DFT results

## Cr<sub>2</sub>O<sub>6</sub>Te [P4<sub>2</sub>/mnm], -0.75% (001) biaxial strain
PBE results
remark: not the ground state
net spin moment: 0.66 μB per atom